{"compound": "SiH₄ adsorbate on the clean (110) surface of tungsten", "system": "coverage 0.88 per nm², intact", "method": "RPBE", "remark": "partly dissociated, with a bond stretched by over 18%; at best metastable, as a reacted form is lower in r2SCAN+rVV10", "shortest bond from adsorbate Si to surface W [Å]": 2.53}